Simulation summary

r²SCAN gives NiCuAuZn [Pmmm] a plasma energy ħω_p along a of 6.2 eV, a plasma frequency along the b axis of 5.8 eV and a plasma frequency ωp along c of 4.1 eV. r²SCAN predicts that TiNb3V8 [P3m1, No. 156] has a plasma energy ħω_p along a of 2.5 eV and a plasma frequency ωp along c of 2.3 eV. r²SCAN gives TiAsTe [Immm, No. 71] a free-carrier plasma frequency of 1.6 eV, a square root of the mean-square Fermi velocity of 0.43 ×10⁶ m/s, an electronic density of states N(EF) for both spin directions of 0.10 per eV per atom, a total e–ph coupling constant of 0.11, a transport electron-phonon coupling constant of 0.11 and an energy below which phonons contribute 50% of the transport coupling constant λtr of 25 meV. r²SCAN predicts that SmGaSb2 [C2221, No. 20] has a free-carrier plasma frequency of 3.3 eV, a square root of the mean-square Fermi velocity of 0.77 ×10⁶ m/s, an electronic density of states N(EF) for both spin directions of 0.19 per eV per atom, a total e–ph coupling constant of 0.28, a transport electron-phonon coupling constant of 0.39 and an energy below which phonons contribute 50% of the transport coupling constant λtr of 12 meV. r²SCAN gives ScAu2In [Fm-3m] a free-carrier plasma frequency of 6.1 eV, a square root of the mean-square Fermi velocity of 0.80 ×10⁶ m/s, an Allen–Dynes logarithmically averaged phonon energy of 6.2 meV, an Allen–Dynes root-mean-square phonon frequency ω2 of 10 meV, an electron-phonon coupling constant λ times mean square phonon energy of 70 meV² and a phonon energy at which the cumulative electron-phonon coupling λ(ω) reaches half its total of 5.5 meV. r²SCAN predicts that Cu5Si [P-62m, No. 189] has a free-carrier plasma frequency of 7.2 eV, a square root of the mean-square Fermi velocity of 0.86 ×10⁶ m/s, an electronic density of states N(EF) for both spin directions of 0.31 per eV per atom, a total e–ph coupling constant of 0.33, a transport electron-phonon coupling constant of 0.32 and an energy below which phonons contribute 50% of the transport coupling constant λtr of 17 meV. PBEsol + SOC predicts that alpha-WB [I41/amd] has a plasma energy ħω_p along a of 6.0 eV and a plasma frequency ωp along c of 4.6 eV. r²SCAN gives YNiGa2 [Cmcm, No. 63] a plasma energy ħω_p along a of 4.9 eV, a plasma frequency along the b axis of 3.8 eV and a plasma frequency ωp along c of 3.1 eV. r²SCAN predicts that HfCuSiAs [P4/nmm, No. 129] has a free-carrier plasma frequency of 3.6 eV, a square root of the mean-square Fermi velocity of 0.73 ×10⁶ m/s, an Allen–Dynes logarithmically averaged phonon energy of 23 meV, an Allen–Dynes root-mean-square phonon frequency ω2 of 29 meV, an electron-phonon coupling constant λ times mean square phonon energy of 150 meV² and a phonon energy at which the cumulative electron-phonon coupling λ(ω) reaches half its total of 27 meV. r²SCAN gives hexagonal WC a free-carrier plasma frequency of 3.1 eV, a square root of the mean-square Fermi velocity of 0.54 ×10⁶ m/s, an Allen–Dynes logarithmically averaged phonon energy of 43 meV, an Allen–Dynes root-mean-square phonon frequency ω2 of 59 meV, an electron-phonon coupling constant λ times mean square phonon energy of 540 meV² and a phonon energy at which the cumulative electron-phonon coupling λ(ω) reaches half its total of 67 meV. PBEsol predicts that CrPt8 [I4/mmm] has a Drude plasma energy ħω_p in the majority-spin channel of 4.5 eV, a majority-spin DOS at EF of 1.07 per eV per atom, a λep for majority-spin carriers of 0.55, a majority-spin transport electron-phonon coupling constant of 0.58, a Drude plasma energy ħω_p in the minority-spin channel of 4.3 eV and a N(EF) for minority spin of 0.49 per eV per atom. r²SCAN gives Hf3B4 [Immm, No. 71] a free-carrier plasma frequency of 4.4 eV, a square root of the mean-square Fermi velocity of 0.61 ×10⁶ m/s, an electronic density of states N(EF) for both spin directions of 0.23 per eV per atom, a total e–ph coupling constant of 0.25, a transport electron-phonon coupling constant of 0.29 and an energy below which phonons contribute 50% of the transport coupling constant λtr of 21 meV.